DFT results

Ni₂TeSe [P-6m2], in the Cu₂TeSe lattice by GGA-PBEsol → density of states within about 0.2 eV of the Fermi energy 0.738 states/eV per atom, ⟨v_F⟩ 3.844 10⁵ m/s
Fe7Ni [P-6m2] by LAK → density of states within about 0.2 eV of the Fermi energy 0.880 states/eV per atom, spin polarization ratio near the Fermi energy -75.19 %, maximum local spin moment 2.685 μB
Mn₂Ir₄HgGe [R-3m], -1.5% equibiaxial strain in (0001) by r²SCAN → density of states within about 0.2 eV of the Fermi energy 0.486 states/eV per atom, spin polarization ratio near the Fermi energy 73.73 %, maximum local spin moment 3.682 μB, energy relative to the unstrained structure 8.460 meV/atom, mean biaxial stress (tension positive) -6.187 GPa
Ge3SiC2 [P3m1] by r²SCAN → density of states within about 0.2 eV of the Fermi energy 0.178 states/eV per atom